Within r2SCAN, Ti3Mo3Al11Ga (Cm) (close pair) is found to have a shortest distance between the two Ga atoms of 2.665 Å.